First-principles data

Crystal  Space group  Case  Functional  Remark  Result
Al3Ta  I4/mmm, no. 139  D0₂₂ structure, equibiaxial tension in (001), normal direction relaxed  r2SCAN  -  strain energy at 0.8% biaxial strain 2.2 meV per atom; strain energy at 2% biaxial strain 13.0 meV per atom; strain energy at 4% biaxial strain 48.7 meV per atom; strain energy at 6% biaxial strain 103.1 meV per atom; strain energy at 8% biaxial strain 172.5 meV per atom; strain energy at 10% biaxial strain 253.4 meV per atom
Al3Nb  I4/mmm, no. 139  D0₂₂, uniaxial tension along [111], other stresses relaxed  r2SCAN  -  strain energy at 1% tensile strain 1.3 meV per atom; strain energy at 2.5% tensile strain 8.0 meV per atom; strain energy at 5% tensile strain 30.0 meV per atom; strain energy at 7.5% tensile strain 63.5 meV per atom; strain energy at 10% tensile strain 106.1 meV per atom; strain energy at 12.5% tensile strain 155.4 meV per atom
BaF2  Fm-3m, no. 225  fluorite structure, uniaxial tension along [110], all other stress components relaxed  r2SCAN  past the first instability in r2SCAN  strain energy at 17.5% tensile strain 101.9 meV per atom; strain energy at 20% tensile strain 126.8 meV per atom; strain energy at 22.5% tensile strain 152.5 meV per atom; strain energy at 25% tensile strain 178.5 meV per atom; strain energy at 27.5% tensile strain 204.6 meV per atom; strain energy at 30% tensile strain 230.4 meV per atom
NbN  Fm-3m, no. 225  one-dimensional strain normal to (111), laterally clamped  r2SCAN  in r2SCAN the structure is unstable, or nearly so, even before it's strained  strain energy at 54% tensile strain 2103.7 meV per atom; strain energy at 57% tensile strain 2274.5 meV per atom; strain energy at 60% tensile strain 2443.2 meV per atom